Calculations on SnGeO3 (space group R32) with HSE06@PBE yield a calculated smallest direct gap of 1.419 eV. With HSE06@PBE, we obtain for GeSiO$_{4}$ (space group #82) (lattice fixed to that of SnSiO$_{4}$) a calculated smallest direct gap of 6.242 eV. Calculations on a free-standing 2D crystal of HgGeTe$_{2}$ (+1.2% equibiaxial in-plane strain) with DFT-HSE06 yield a calculated smallest direct gap of 0.563 eV. Calculations on WMoO$_{6}$ (space group #4) ((001) biaxial strain, ε = -1%) with DFT-PBEsol yield a calculated smallest direct gap of 1.314 eV. Calculations on Hf$_{3}$ZrO$_{8}$ (space group #1) (under +1.5% shear between [010] and [001]) with DFT-PBEsol yield a calculated smallest direct gap of 3.891 eV. Calculations on rutile (titanium dioxide) (+3.6% biaxial strain in (001), no Poisson relaxation) with GW (G0W0@PBE) yield a calculated smallest direct gap of 3.207 eV. Measurements on unstrained TiO2 (rutile, P42/mnm) find a smallest direct gap of 3.2 eV. Calculations on In$_{3}$AlB$_{2}$N$_{6}$ (space group #38) (lattice fixed to that of Ga$_{3}$AlB$_{2}$N$_{6}$) with DFT (LDA) yield a calculated smallest direct gap of 0.393 eV. Calculations on Mg$_{6}$SeTe$_{5}$ (space group #164) with DFT-PBEsol yield a calculated smallest direct gap of 1.025 eV. Calculations on CdZnGa$_{4}$O$_{8}$ (space group #216) (at a pressure of 10 GPa) with DFT (LDA) yield a calculated smallest direct gap of 2.296 eV. Calculations on Hf$_{2}$ZrS$_{6}$ (space group #148) ((0001) biaxial strain, ε = +2%) with HSE06@PBE yield a calculated smallest direct gap of 2.605 eV. With DFT-PBE, we obtain for CdAlGaS$_{4}$ (space group #3) (uniaxial [100] strain of +1%) a calculated smallest direct gap of 2.385 eV. Calculations on zincblende cadmium sulfide ((111) biaxial strain, ε = +1.5%) with RPBE+D3 yield a calculated smallest direct gap of 1.112 eV. When unstrained CdS (sphalerite, F-43m) is measured, the band gap is 2.4 eV.